ordered AlSe0.75S0.25 (P3m1); PBEsol0; calculated E_g 2.39 eV
β-Si3N4 (P63/m), +3.6% uniaxial strain along [11-20]; HSE06; calculated E_g 5.78 eV [experiment: unstrained Si3N4 (amorphous): band gap 5.0 eV (stoichiometric)]
SiGe (P1); r²SCAN; calculated E_g 0.00 eV [experiment: Si0.5Ge0.5 (alloy, amorphous): optical gap 1.45 eV (film, hydrogenated a-Si,Ge:H, about 50 at.% Ge, glow discharge, Tauc plot)]
CoNi3Si4 (Pm); PBE; calculated E_g 0.00 eV
La2TeI2, 2D sheet; HSE06; calculated E_g 0.00 eV
NbWO4 (Cmmm), (001)-plane biaxial strain: +2.4%; LDA; calculated E_g 0.00 eV
Hf2N2O (C2/c); HSE06@PBE; calculated E_g 3.37 eV
ordered W0.5Mo0.5O3 (Amm2), under uniaxial strain of -1.5% in the [010] direction; PBE0@PBE; calculated E_g 3.63 eV
SnGe3S2Se2 (Pm), +0.8% biaxial strain in the (001) plane; HSE06@PBE; calculated E_g 1.29 eV
calcite-type FeBO3 (R-3c); BLYP (remark: not the ground state); calculated E_g 0.00 eV
AlB7N8 (P-6m2), at 3 GPa; PBE+D3(BJ); calculated E_g 1.95 eV
matlockite-type CaFCl, under 5 GPa; LDA; calculated E_g 5.25 eV
WTe2, 2D sheet; HSEsol; calculated E_g 0.00 eV
ordered GaSe0.5S0.5 (Pmn21), under 2 GPa; AM05; calculated E_g 1.68 eV
InGa5P6 (Cm), (001)-plane biaxial strain: +3%; LDA; calculated E_g 0.65 eV
Ba2LaTaO6 (C2/m), +2% biaxial strain in the (001) plane; PBE; calculated E_g 3.64 eV